C11b MoSi2(110)/TiN(111)/C11b MoSi2(110) junction with 7 atomic layers of Ti-terminated rock-salt TiN, bottom/middle/top, surface cell ratio 3:7:3, ε_max = 0.8%, in-plane rotation of close-packed rows between adjacent crystals 19° (lower interface), 19° (upper interface) / r2SCAN (remark: an idealized interface) / interlayer separation d (TiN/upper MoSi2): 2.32 angstrom / shortest N-Si contact at the top MoSi2-on-TiN interface: 3.42 angstrom / shortest N-Mo contact at the top MoSi2-on-TiN interface: 3.64 angstrom / shortest Ti-Si contact at the top MoSi2-on-TiN interface: 2.47 angstrom / shortest Ti-Mo contact at the top MoSi2-on-TiN interface: 2.63 angstrom
the bcc W(110) / 2 atomic planes of hcp Ti(0001) / bcc W(110) junction, listed from the bottom up, matched at 15:14:15 surface cells, strained by up to 1.3%, close-packed rows parallel / r2SCAN (remark: an idealized interface; a layer is distorted or partly rebuilt) / interlayer separation d (Ti/upper W): 2.26 angstrom / shortest Ti–W(upper) distance: 2.66 angstrom
fcc copper (111) junction with a 4-atomic-plane hcp rhenium (0001) liner, bottom/middle/top, surface cell ratio 16:13:16, ε_max = 1.1%, in-plane rotation of close-packed rows between adjacent crystals 14° (lower interface), 14° (upper interface), leads co-oriented / r2SCAN (remark: an idealized interface) / interface distance d_int between Re and the bottom Cu: 2.30 angstrom / minimum Cu–Re separation between Re and the underlying Cu: 2.51 angstrom
the fcc Ir(111) / one sheet of graphene / fcc Ir(111) junction, listed from the bottom up, matched at 13:16:13 surface cells, strained by up to 0.2%, each crystal's close-packed rows turned from the last one's by 14° then 14°, the two leads aligned, taking the sheet's zigzag rows / r2SCAN+rVV10 (remark: an idealized interface; a layer is distorted or partly rebuilt; a lower structure may exist) / interlayer spacing (between the graphene and the upper Ir): 2.49 Å / shortest C-Ir distance (between the graphene and the upper Ir): 2.12 Å
hcp Ru(0001) / 15 atomic planes of N-terminated rock-salt TiN(111) / hcp Ru(0001) junction, bottom/middle/top, surface cell ratio 9:7:9, ε_max = 1.6%, in-plane rotation of close-packed rows between adjacent crystals 19° (lower interface), 19° (upper interface) / r2SCAN (remark: an idealized interface) / interplanar separation across the TiN/upper Ru interface: 1.77 angstrom / shortest N–Ru interatomic distance at the upper Ru/TiN interface: 2.00 angstrom / shortest Ti–Ru interatomic distance at the upper Ru/TiN interface: 2.83 angstrom
hcp Ru(0001) / Al-terminated θ-CuAl2(110) junction, stack order bottom → top, 13:4 coincidence-lattice match, strained by at most 0.8%, twist angle 14° between consecutive crystals' close-packed rows / r2SCAN (remark: an idealized interface) / d_int between the lower Ru and the upper CuAl2: 1.98 angstrom / interfacial Ru-Al bond length (shortest), lower Ru and upper CuAl2: 2.35 angstrom / interfacial Ru-Cu bond length (shortest), lower Ru and upper CuAl2: 2.55 angstrom
the hcp Ru(0001) / one sheet of 2H-MoS2 / hcp Ru(0001) junction, listed from the bottom up, matched at 4:3:4 surface cells, strained by up to 1%, each crystal's close-packed rows turned from the last one's by 30° then 30°, taking the sheet's zigzag rows / r2SCAN+rVV10 (remark: an idealized interface) / interlayer spacing (between the 2H-MoS2 and the upper Ru): 2.25 Å / shortest S-Ru distance (between the 2H-MoS2 and the upper Ru): 2.37 Å / shortest Mo-Ru distance (between the 2H-MoS2 and the upper Ru): 3.78 Å
bcc W(110) / 7 atomic planes of N-terminated rock-salt TiN(111) / fcc Cu(111) junction, bottom/middle/top, surface cell ratio 10:9:12, ε_max = 2.2%, in-plane rotation of close-packed rows between adjacent crystals 0° (lower interface), 29° (upper interface) / r2SCAN (remark: an idealized interface) / interlayer spacing between the lower W and the TiN: 1.32 angstrom / shortest W–N interatomic distance at the lower W/TiN interface: 2.11 angstrom / shortest W–Ti interatomic distance at the lower W/TiN interface: 2.72 angstrom
stack of fcc copper (111) topped by B20-phase RhSi (001), stack order bottom → top, 15:4 coincidence-lattice match, strained by at most 2.4%, twist angle 6° between consecutive crystals' close-packed rows / r2SCAN (remark: an idealized interface) / d_int between the lower Cu and the upper RhSi: 2.41 angstrom / interfacial Cu-Si bond length (shortest), lower Cu and upper RhSi: 2.29 angstrom / interfacial Cu-Rh bond length (shortest), lower Cu and upper RhSi: 2.38 angstrom
fcc Cu(001) / bcc W(001) junction, stack order bottom → top, 8:5 coincidence-lattice match, strained by at most 0.5%, twist angle 18° between consecutive crystals' close-packed rows / r2SCAN (remark: an idealized interface) / interlayer spacing at the Cu (bottom)/W (top) interface: 0.53 angstrom / min. interfacial d(Cu-W) (bottom Cu to top W): 2.52 angstrom
junction of two (111)-oriented face-centered cubic iridium crystals separated by 4 atomic planes of (110)-oriented body-centered cubic tungsten, bottom/middle/top, surface cell ratio 15:14:15, ε_max = 1.8%, in-plane rotation of close-packed rows between adjacent crystals 11° (lower interface), 11° (upper interface), leads co-oriented / r2SCAN (remark: an idealized interface) / interlayer separation d (W/upper Ir): 2.29 angstrom / shortest W–Ir(upper) distance: 2.48 angstrom
the fcc Cu(111) / C49 ZrSi2(001) junction, listed from the bottom up, matched at 19:4 surface cells, strained by up to 2.4%, each crystal's close-packed rows turned from the last one's by 1° / r2SCAN (remark: an idealized interface) / d_int between the lower Cu and the upper ZrSi2: 2.03 angstrom / interfacial Cu-Si bond length (shortest), lower Cu and upper ZrSi2: 2.23 angstrom / interfacial Cu-Zr bond length (shortest), lower Cu and upper ZrSi2: 2.57 angstrom
the Os2Al3-type Ru2Al3(110) / 7 atomic planes of Ta-terminated rock-salt TaN(111) / Os2Al3-type Ru2Al3(110) junction, listed from the bottom up, matched at 4:15:4 surface cells, strained by up to 3.2%, each crystal's close-packed rows turned from the last one's by 11° then 11° / r2SCAN (remark: an idealized interface) / d_interlayer (bottom Ru2Al3/TaN): 2.35 angstrom / minimum Al-N distance at the interface between the lower Ru2Al3 and the TaN: 3.53 angstrom / minimum Al-Ta distance at the interface between the lower Ru2Al3 and the TaN: 2.57 angstrom / minimum Ru-N distance at the interface between the lower Ru2Al3 and the TaN: 3.54 angstrom / minimum Ru-Ta distance at the interface between the lower Ru2Al3 and the TaN: 2.48 angstrom
the bcc Mo(110) / 2 atomic planes of hcp Ru(0001) / bcc Mo(110) junction, listed from the bottom up, matched at 14:15:14 surface cells, strained by up to 1.8%, each crystal's close-packed rows turned from the last one's by 11° then 11° / r2SCAN (remark: an idealized interface; a layer is distorted or partly rebuilt) / interface distance d_int between Ru and the bottom Mo: 2.23 angstrom / minimum Mo–Ru separation between Ru and the underlying Mo: 2.43 angstrom
the C11b MoSi2(110) / one sheet of h-BN / C11b MoSi2(110) junction, listed from the bottom up, matched at 1:3:1 surface cells, strained by up to 2.2%, close-packed rows parallel, taking the sheet's zigzag rows / r2SCAN+rVV10 (remark: an idealized interface) / interlayer spacing (between the lower MoSi2 and the h-BN): 2.74 Å / shortest Si-B distance (between the lower MoSi2 and the h-BN): 3.07 Å / shortest Si-N distance (between the lower MoSi2 and the h-BN): 2.74 Å / shortest Mo-B distance (between the lower MoSi2 and the h-BN): 3.08 Å / shortest Mo-N distance (between the lower MoSi2 and the h-BN): 2.58 Å
fcc Cu(111) / 1 atomic plane of bcc Ta(110) / fcc Cu(111) junction, bottom/middle/top, surface cell ratio 14:10:14, ε_max = 2.1%, in-plane rotation of close-packed rows between adjacent crystals 9° (lower interface), 9° (upper interface), leads co-oriented / r2SCAN (remark: an idealized interface; a layer is distorted or partly rebuilt; a lower structure may exist) / interlayer separation d (Ta/upper Cu): 2.28 angstrom / shortest Ta–Cu(upper) distance: 2.60 angstrom
fcc Rh(111) / 1 atomic plane of bcc Mo(110) / fcc Rh(111) junction, bottom-to-top order, 6:5:6 commensurate interface supercell (surface cells per layer), max. strain 3%, layer-to-layer twist of close-packed rows 19°, then 19°, top electrode twinned with respect to the bottom one / r2SCAN (remark: an idealized interface; a layer is distorted or partly rebuilt) / interlayer separation d (Mo/upper Rh): 2.16 angstrom / shortest Mo–Rh(upper) distance: 2.62 angstrom
Si-terminated fluorite CoSi2(111) / 3 atomic planes of Ta-terminated rock-salt TaN(111) / Si-terminated fluorite CoSi2(111) junction, bottom/middle/top, surface cell ratio 9:13:9, ε_max = 0.4%, in-plane rotation of close-packed rows between adjacent crystals 14° (lower interface), 14° (upper interface), leads co-oriented / r2SCAN (remark: an idealized interface) / d_interlayer (bottom CoSi2/TaN): 2.04 angstrom / minimum Si-N distance at the interface between the lower CoSi2 and the TaN: 3.29 angstrom / minimum Si-Ta distance at the interface between the lower CoSi2 and the TaN: 2.48 angstrom / minimum Co-N distance at the interface between the lower CoSi2 and the TaN: 3.51 angstrom / minimum Co-Ta distance at the interface between the lower CoSi2 and the TaN: 2.77 angstrom
CsCl-type NiAl(110) / 4 atomic planes of Mo2N (fcc metal with ordered N in half of its octahedral holes)(001) / CsCl-type NiAl(110) junction, bottom/middle/top, surface cell ratio 3:2:3, ε_max = 3.2%, in-plane rotation of close-packed rows between adjacent crystals 11° (lower interface), 11° (upper interface) / r2SCAN (remark: an idealized interface) / d_interlayer (bottom NiAl/Mo2N): 2.32 angstrom / minimum Al-N distance at the interface between the lower NiAl and the Mo2N: 2.07 angstrom / minimum Al-Mo distance at the interface between the lower NiAl and the Mo2N: 2.66 angstrom / minimum Ni-N distance at the interface between the lower NiAl and the Mo2N: 3.26 angstrom / minimum Ni-Mo distance at the interface between the lower NiAl and the Mo2N: 2.58 angstrom
bcc W(110) / C11b MoSi2(110) junction, stack order bottom → top, 10:4 coincidence-lattice match, strained by at most 0.6%, twist angle 4° between consecutive crystals' close-packed rows / r2SCAN (remark: an idealized interface) / d_int between the lower W and the upper MoSi2: 2.31 angstrom / interfacial W-Si bond length (shortest), lower W and upper MoSi2: 2.60 angstrom / interfacial W-Mo bond length (shortest), lower W and upper MoSi2: 2.73 angstrom
hcp Ru(0001) / 4 atomic planes of bcc Ta(110) / hcp Ru(0001) junction, bottom/middle/top, surface cell ratio 11:9:11, ε_max = 0.1%, in-plane rotation of close-packed rows between adjacent crystals 5° (lower interface), 5° (upper interface) / r2SCAN (remark: an idealized interface) / interlayer separation d (Ta/upper Ru): 2.28 angstrom / shortest Ta–Ru(upper) distance: 2.57 angstrom
bcc Mo(110) / Sc-terminated CrB-type ScSi(010) junction, stack given from the bottom up, 12/6 in-plane cell matching, maximum strain 1.7%, parallel close-packed rows / r2SCAN (remark: an idealized interface) / d_int between the lower Mo and the upper ScSi: 2.31 angstrom / interfacial Mo-Si bond length (shortest), lower Mo and upper ScSi: 2.69 angstrom / interfacial Mo-Sc bond length (shortest), lower Mo and upper ScSi: 2.62 angstrom
heterostructure with two bcc Mo(110) leads separated by an hcp Ti(0001) spacer 4 atomic layers thick, listed bottom to top, 15:14:15 surface-cell match, strain ≤ 0.9%, close-packed rows parallel / r2SCAN (remark: an idealized interface) / interlayer separation d (Ti/upper Mo): 2.28 angstrom / shortest Ti–Mo(upper) distance: 2.65 angstrom
bcc Nb(110) / bcc W(110) junction, bottom-up, ≤ 2.1% lattice strain, aligned close-packed directions / r2SCAN (remark: an idealized interface) / interlayer spacing at the Nb (bottom)/W (top) interface: 2.27 angstrom / min. interfacial d(Nb-W) (bottom Nb to top W): 2.79 angstrom